Computed values

Task: estimate the r2SCAN+SOC + Boltzmann transport with a constant mean free path result for L12 Mg$_3$In (r2SCAN-relaxed structure) (remark: not checked against measurements).
Answer: transverse orbital magnetoresistance Δρ/ρ (averaged over three axes, with field times mean free path at 100 T nm) 2.2 %, transverse orbital magnetoresistance Δρ/ρ (averaged over three axes, with field times mean free path at 1000 T nm) 47 %, longitudinal orbital magnetoresistance Δρ/ρ (averaged over three axes, with field times mean free path at 100 T nm) 1.6 % and longitudinal orbital magnetoresistance Δρ/ρ (averaged over three axes, with field times mean free path at 1000 T nm) 27 %

Q: What does r2SCAN+rVV10 give for the Au(111)/w-AlN(0001)/Au(111) capacitor in short circuit (8 cation layers thick, fcc Au strained to match the film, abrupt interfaces, single domain, layers numbered along the polarization direction) (remark: not checked against measurements; the electrode is strained by up to 6.6%)?
A: The out-of-plane polar cation-anion offset in cation plane 1 is 0.50 Å, the out-of-plane polar cation-anion offset in cation plane 2 is 0.57 Å, the out-of-plane polar cation-anion offset in cation plane 3 is 0.57 Å, the out-of-plane polar cation-anion offset in cation plane 4 is 0.57 Å, the out-of-plane polar cation-anion offset in cation plane 5 is 0.57 Å and the out-of-plane polar cation-anion offset in cation plane 6 is 0.57 Å.

Q: What does B2GP-PLYP-D3(BJ)//ωB97X-D3(BJ) give for dissociative ionization of gaseous AsO$_2$ into AsO + O⁺ + 2 e⁻ by electron impact (remark: not checked against measurements)?
A: The thermochemical threshold energy at 0 K is 17.22 eV.

Q: What does r2SCAN+rVV10 give for a 4-atom Ag cluster on Cu(100) (lowest flat-lying form)?
A: The shortest Ag-Ag distance within the cluster is 2.78 Å, the shortest distance to a surface Cu atom is 2.56 Å, the net Bader charge on the cluster is -0.23 e, the net Hirshfeld spin moment on the cluster is 0.0 μB and the adhesion energy against the free cluster frozen in this shape (positive if bound) is 7.96 eV.

Q: What does transition-state theory on rev-vdW-DF2//r2SCAN+rVV10 give for the reaction [C4H9S]* + Mo(cht)(CO)3 → [C4H9S]Mo(cht)(CO)2* + CO (Mo(cht)(CO)3 = tricarbonyl(cycloheptatriene)molybdenum) at a full inhibitor layer of butanethiol (bound by BuSH → C4H9S* + ½ H2; 5.9 per nm²) on bare Mo(110) (1.54 nm² cell, gas at 10 Pa) (remark: not checked against measurements; a higher saddle may lie on the way; a spectator ligand has slipped on or left its metal; from a constrained structure, not a true saddle; the products lie above the transition state; with estimated vibrations)?
A: The Arrhenius activation energy of the reaction from the adsorbed state (250 °C) is 2.47 eV, the log10 of the rate constant of the reaction from the adsorbed state in s⁻¹ (250 °C) is -14.1 and the log10 of the reaction probability per collision (250 °C) is -29.7.

Task: estimate the PBEsol result for the band of the umbrella of CH3 bonded to N (one mode per cell) at the reacting site after the step Si-H* + Hf(NEtMe)4 → Si-NEtMe* + HfH(NEtMe)3 on dimerized Si(100) slab (2×1 reconstruction, one terminal H per dimer atom) (simulation cell of 1.2 nm²) (remark: not checked against measurements; the product may have lower forms; rough, from few k-points).
Answer: infrared intensity (per cell, summed over both in-plane directions) 15 km/mol

Q: What does r2SCAN give for wurtzite-structure ZnO with 8.33% of its cation sites occupied by Be (film orientation (0001), -2% biaxial strain, Zn$_{44}$Be$_4$O$_{48}$ simulation cell, one quasi-random structure) (remark: not checked against measurements)?
A: The electromechanical coupling kt² is 4.2 %.

Q: What does ωB97M-V with measured sublimation enthalpies give for the reaction 4 Zn(C2H5)2(g) + RuCl4(g) → Ru(s) + 4 Zn(C2H5)Cl(g) + 4 C2H4(g) + 2 H2(g) (remark: this method missed its lab check)?
A: The reaction enthalpy at 298 K is -4.05 eV.

Task: estimate the transition-state theory on rev-vdW-DF2//r2SCAN+rVV10 result for the reaction RuO4 → RuO3* + O* at a full inhibitor layer of pivalic acid (bound by tBuCOOH → C5H9O2* + ½ H2; 3.9 per nm²) on bare TiN(100) (1.78 nm² cell, gas at 10 Pa) (remark: not checked against measurements; each molecule is taken to wait as the bound ion; from a constrained structure, not a true saddle; its electronic state is in doubt; the adsorbed precursor is ionized, so this holds only at about one per cell; the reference layer relaxed to a lower form; the top may be a constrained point on the way into the layer; with estimated vibrations).
Answer: Arrhenius activation energy of the reaction from the adsorbed state (250 °C) 1.63 eV and log10 of the rate constant of the reaction from the adsorbed state in s⁻¹ (250 °C) -3.7

Task: estimate the PBEsol result for polar orthorhombic ZrO$_2$ with Ti substituting for 6.25% of the cations (Zr$_{30}$Ti$_2$O$_{64}$ SQS (one configuration), (001) film, in-plane strain -3% biaxial, single domain, long axis labelled 1, polarization axis labelled 3 with its sense taken from the fluorite parent) (remark: not checked against measurements).
Answer: elastic constant C11 455 GPa, elastic constant C22 372 GPa, elastic constant C33 401 GPa, elastic constant C23 156 GPa, elastic constant C13 143 GPa and elastic constant C12 212 GPa

Task: estimate the scalar-relativistic ωB97M-V result for an isolated system of one neutral krypton atom and one neutral barium atom (lowest-lying state found, measured from the free-atom dissociation limit) (remark: not checked against measurements).
Answer: interaction energy (0.35 Å apart) 7876.7 eV, interaction energy (0.4 Å apart) 5398.7 eV, interaction energy (0.45 Å apart) 3837.8 eV, interaction energy (0.5 Å apart) 2834.2 eV, interaction energy (0.6 Å apart) 1652.0 eV and interaction energy (0.7 Å apart) 987.0 eV

Task: estimate the B2GP-PLYP-D3(BJ)//ωB97X-D3(BJ) result for the GeHF$_2$⁺ + H + 2e⁻ channel in electron ionization of gaseous GeH$_2$F$_2$ (remark: not checked against measurements).
Answer: thermochemical threshold energy at 0 K 12.44 eV

Task: estimate the DD-PBE0 result for interstitial O in amorphous Ga-Zn oxide (Ga:Zn = 5:1) (at a site where it rests at charge 0 as a peroxide ion, with O bonded to Ga at 1.90 Å, Ga at 2.23 Å, Zn at 2.36 Å, and O bonded to Ga at 1.96 Å, Ga at 2.08 Å) (remark: a learned potential made the glass; not checked against measurements, and a related check on crystals missed; a single hole may be bound too weakly; one site in one model).
Answer: effective correlation energy U -0.74 eV

Task: estimate the HISS result for hafnium substituting for zinc together with added hydrogen near the amorphous Al$_2$O$_3$/amorphous InGaZn$_4$O$_7$ interface (within non-crystalline InGaZn$_4$O$_7$, 2.3 Å from interface no. 1) (remark: one site in one model; not checked against measurements).
Answer: passivation reaction energy (negative if exothermic) exchanging atoms with H2 molecules (Fermi level at mid-gap of amorphous InGaZn4O7) -1.17 eV

Q: What does HSE06 give for Si-site Tc (TcSi) in quartz (SiO$_2$) (P3$_2$21, #154) (global-minimum configuration found for each charge state) (remark: the spin is unsure; the supercell may bias an open shell's anisotropy; not checked against measurements)?
A: The lowest principal value of the elastic dipole (positive if it expands the crystal) (charge 0) is 1.2 eV, the middle principal value of the elastic dipole (positive if it expands the crystal) (charge 0) is 1.4 eV and the highest principal value of the elastic dipole (positive if it expands the crystal) (charge 0) is 5.4 eV.

Q: What does rev-vdW-DF2//r2SCAN+rVV10 give for the reaction PH2C(CH3)3(g) → PHC(CH3)3* + H* (dissociative adsorption) at the two atoms of one dimer (bare Ge and bare Ge) on otherwise H-covered Ge(001)-2×1 (2.56 nm² cell) (remark: not checked against measurements)?
A: The adsorption energy before reaction (negative if bound) is -1.27 eV and the reaction energy (from the separated reactants to the product) is -1.51 eV.